ordered WZrS3.5Se0.5 (P3m1) by DFT-LDA -> density of states N(E) averaged over approximately EF ± 0.4 eV 0.280 states/eV per atom
AgBi3S6 (P-1) by PET-OMat-S (machine-learned potential) (remark: without LO-TO splitting) -> ω_max(Γ) 307 1/cm
NaCdI3 (C2/m) by vdW-DF2 (remark: doubtful) -> hole effective mass mh* harmonically averaged over directions 1.006 m_e
ordered Cd0.2Zn0.8Se0.8Te0.2 (Imm2) by r2SCAN meta-GGA -> unit-cell parameter a 4.117 Å, b lattice parameter 4.137 Å, length of lattice vector c 29.33 Å, density 5.435 g/cm³, average nearest-neighbor distance ⟨dNN⟩ 2.503 Å
ordered Ge0.25Si0.75 (P2/m), -0.5% biaxial strain in the (010) plane by GFN1-xTB (tight binding) -> min. optical phonon freq. at Γ (imag. as negative) 66.68 1/cm
CsBiTe2 (R-3m) by r2SCAN meta-GGA -> CBM effective mass 0.17 m_e
Ga4AlAs4N (P1) by DFT (PBEsol) -> compression modulus 84 GPa
MnIrGa (I4mm) by PET-OMat-S (machine-learned potential) (remark: not the ground state) -> single-crystal elastic constant C44 85.43 GPa, Poisson's ratio (Hill) 0.325, speed of sound (longitudinal, polycrystalline) 5.056 km s⁻¹, polycrystalline transverse sound velocity 2.576 km s⁻¹, Debye temperature from elastic constants 363.3 K
ordered Mg0.5Hg0.5SiSb2 (I-4) by WC -> calculated energy gap 0.18 eV
Ag2InGaTe4 (I-4), at 8 GPa by HSE06 hybrid DFT (remark: without LO-TO splitting) -> ω_max(Γ) 241 1/cm
AgCu4Sn (F-43m) by r2SCAN meta-GGA -> λ 0.476, electronic mean free path ℓ at 300 K 8.892 nm
SrInN (P4/nmm) by r2SCAN meta-GGA -> formation enthalpy -0.60 eV per atom
Be4S3O (P-43m) by r2SCAN meta-GGA -> highest Γ-point phonon frequency of the simulation cell 712.9 1/cm, E_mix (ref. BeS and BeO, both F-43m) 198.6 meV atom⁻¹
Al7P2As2Sb3 (R3m) by PET-OMat-S (machine-learned potential) -> single-crystal elastic constant C44 29.61 GPa, Poisson's ratio (Hill) 0.265, empirically predicted hardness HV 5.047 GPa, speed of sound (longitudinal, polycrystalline) 5.407 km s⁻¹, polycrystalline transverse sound velocity 3.060 km s⁻¹, Debye temperature from elastic constants 344.4 K
ordered Rb0.5Na0.5LiSe (P4mm) by PET-OMat-S (machine-learned potential) -> compression modulus 19 GPa
FrBaF3 (R3c) by LAK (remark: doubtful: it includes the strain energy of another functional's geometry) -> formation enthalpy -3.64 eV per atom